Calculated properties

When the reaction Ru(chd)* → Ru* + chd* on Ru(0001) precovered with 1.9 C6H6 per nm² (1.59 nm² cell, chd: 1,3-cyclohexadiene) is calculated with RPBE//rev-vdW-DF2 (remark: the saddle is mainly another motion than the bond's breaking), the energy barrier for the surface reaction from the adsorbed initial state is 2.98 eV and the reverse barrier referenced to the products adsorbed separately is 1.55 eV.
We ran optB88-vdW//rev-vdW-DF2 on BF2(a) → BF(a) + F(a) on the Rh(211) facet (remark: the same calculation in rev-vdW-DF2 missed its lab check) and found that its energy barrier for the surface reaction from the adsorbed initial state is 0.84 eV.
We ran rev-vdW-DF2 on CN* → C* + N* on Mo(110) (remark: this method missed its lab check) and found that its energy barrier for the surface reaction from the adsorbed initial state is 1.45 eV.